We ran LDA on monoclinic SnCd₂PbSe₄ (C2, no. 5) (remark: doubtful: it includes the strain energy of another functional's geometry) and found that its energy relative to the Pmmm ordering is -23.42 meV atom⁻¹.

When monoclinic InScY₂N₄ (C2, no. 5) is calculated with vdW-DF3-opt1 (remark: doubtful: it includes the strain energy of another functional's geometry), the energy relative to the Pmmm ordering is -15.73 meV atom⁻¹.

When VPdPt (Pmmn) is calculated with HSE06 (remark: doubtful: it includes the strain energy of another functional's geometry), the energy relative to the Pmmm ordering is 0.263 meV atom⁻¹.

We ran PBEsol+D3 on orthorhombic AuCs₄H₃ (Pmm2, no. 25) (remark: doubtful: it includes the strain energy of another functional's geometry) and found that its energy relative to the Pmmm ordering is -0.052 meV atom⁻¹.

We ran r2SCAN+SOC on W2Mo4AlGa (P-1) (P-1 order) (remark: doubtful: it includes the strain energy of another functional's geometry) and found that its energy relative to the Pmmm ordering is -0.697 meV atom⁻¹.

We ran PBEsol on orthorhombic Cd₃MgS₃Se (Pmm2, no. 25) and found that its energy relative to the Pmmm ordering is -3.736 meV atom⁻¹.

When orthorhombic In₂PdNi (Pmmm, no. 47) (P4/mmm ordered phase) is calculated with optB86b-vdW (remark: doubtful: it includes the strain energy of another functional's geometry), the energy relative to the Pmmm ordering is 14.65 meV atom⁻¹.

We ran PBEsol on monoclinic Sn₂CdPbTeSe₃ (C2, no. 5) and found that its energy relative to the Pmmm ordering is 1.146 meV atom⁻¹.

We ran MS-B86bl on monoclinic Mn₄V₃Ti (C2/m, no. 12) (remark: doubtful: it includes the strain energy of another functional's geometry) and found that its energy relative to the Pmmm ordering is 1.195 meV atom⁻¹.

When orthorhombic WVTa₄ (Pmma, no. 51) is calculated with LDA (remark: doubtful: it includes the strain energy of another functional's geometry), the energy relative to the Pmmm ordering is -3.760 meV atom⁻¹.

We ran rSCAN on orthorhombic SnMgS₂ (Pmm2, no. 25) (remark: doubtful: it includes the strain energy of another functional's geometry) and found that its energy relative to the Pmmm ordering is 1.957 meV atom⁻¹.

When monoclinic ordered Hf₀.₇₅Zr₀.₂₅Ru (C2/m, no. 12) is calculated with HISS (remark: doubtful: it includes the strain energy of another functional's geometry), the energy relative to the Pmmm ordering is -0.052 meV atom⁻¹.